Computed values

compound; theory; remark; thermochemical reaction threshold ΔE(0 K) [eV]
gas-phase dissociative electron attachment e⁻ + Zn(allyl)Cl → Zn(allyl)⁻ + Cl; B2GP-PLYP-D3(BJ)//ωB97X-D3(BJ); not checked against measurements; 3.33